Computed values

r2SCAN meta-GGA gives Co$_{2}$Ir [Cmcm] an EFG tensor eigenvalue V$_{zz}$ for Ir of -5.34 ×10²¹ V/m², an asymmetry parameter η of the Ir EFG tensor of 0.87, an absolute value of the nuclear quadrupole coupling constant of iridium of 105 MHz and a highest NQR transition frequency for Ir of 59.0 MHz.
r2SCAN meta-GGA predicts that TaRh$_{2}$Au [Pmmn] has an EFG tensor eigenvalue V$_{zz}$ for Au of 5.50 ×10²¹ V/m², an asymmetry parameter η of the Au EFG tensor of 0.81, an absolute value of the nuclear quadrupole coupling constant of gold of 72.8 MHz and a highest NQR transition frequency for Au of 40.2 MHz.
r2SCAN meta-GGA gives Rb$_{2}$U$_{3}$IrO$_{12}$ [R-3m] an EFG tensor eigenvalue V$_{zz}$ for Ir of -25.6 ×10²¹ V/m² and an asymmetry parameter η of the Ir EFG tensor of 0.04.
r2SCAN meta-GGA gives PtCu6Au5 [Immm] an EFG tensor eigenvalue V$_{zz}$ for Pt of 5.18 ×10²¹ V/m² and an asymmetry parameter η of the Pt EFG tensor of 0.27.
r2SCAN meta-GGA predicts that Cs$_{2}$NaIrF$_{6}$ [R-3m] has an EFG tensor eigenvalue V$_{zz}$ for Na of -0.011 ×10²¹ V/m², an absolute value of the nuclear quadrupole coupling constant of sodium of 0.029 MHz and a highest NQR transition frequency for Na of 0.014 MHz.
r2SCAN+rVV10 gives BaSrHgAs$_{2}$ [Cmc2$_{1}$] an EFG tensor eigenvalue V$_{zz}$ for Hg of 13.2 ×10²¹ V/m², an asymmetry parameter η of the Hg EFG tensor of 0.86, an absolute value of the nuclear quadrupole coupling constant of mercury of 124 MHz and a highest NQR transition frequency for Hg of 69.1 MHz.
r2SCAN meta-GGA gives K$_{2}$Hg$_{3}$IrO$_{6}$ [C2/m] an EFG tensor eigenvalue V$_{zz}$ for Ir of -10.4 ×10²¹ V/m² and an asymmetry parameter η of the Ir EFG tensor of 0.65.
r2SCAN meta-GGA predicts that Ra$_{3}$Yb$_{2}$O$_{5}$Te [P4/mmm] has an EFG tensor eigenvalue V$_{zz}$ for Te of 14.2 ×10²¹ V/m² and an asymmetry parameter η of the Te EFG tensor of 0.00.
r2SCAN meta-GGA predicts that Sc$_{6}$IrO$_{12}$ [R-3] has an EFG tensor eigenvalue V$_{zz}$ for Ir of 8.20 ×10²¹ V/m² and an asymmetry parameter η of the Ir EFG tensor of 0.02.
r2SCAN+rVV10 gives AgAuSe [Cc] an EFG tensor eigenvalue V$_{zz}$ for Au of -41.3 ×10²¹ V/m², an asymmetry parameter η of the Au EFG tensor of 0.14, an absolute value of the nuclear quadrupole coupling constant of gold of 546 MHz and a highest NQR transition frequency for Au of 274 MHz.
r2SCAN meta-GGA predicts that Y$_{11}$Ir$_{4}$In$_{9}$ [Cmmm] has an EFG tensor eigenvalue V$_{zz}$ for Ir of 36.4 ×10²¹ V/m², an asymmetry parameter η of the Ir EFG tensor of 0.44, an absolute value of the nuclear quadrupole coupling constant of iridium of 718 MHz and a highest NQR transition frequency for Ir of 370 MHz.
r2SCAN meta-GGA gives Ir$_{2}$VGa [I4/mmm] an EFG tensor eigenvalue V$_{zz}$ for Ir of 11.4 ×10²¹ V/m², an asymmetry parameter η of the Ir EFG tensor of 0.05, an absolute value of the nuclear quadrupole coupling constant of iridium of 226 MHz and a highest NQR transition frequency for Ir of 113 MHz.